Within GFN1-xTB (tight binding), R8 Si (space group #148) is found to have a G_VRH of 44.58 GPa, an E_VRH of 110.8 GPa, an energy relative to the diamond cubic phase of 177.3 meV per atom, a Hill-averaged Poisson ratio of 0.243, a HV (empirical estimate) of 6.732 GPa and a polycrystalline P-wave velocity of 7.481 km s⁻¹. As measured, Si (Fd-3m) has a shear modulus of 67 GPa (polycrystal, 298 K), a Young's modulus of 161 GPa (polycrystal), a Poisson's ratio of 0.22 (298 K), a microindentation hardness of 11.28 GPa and a longitudinal speed of sound of 8600 m/s.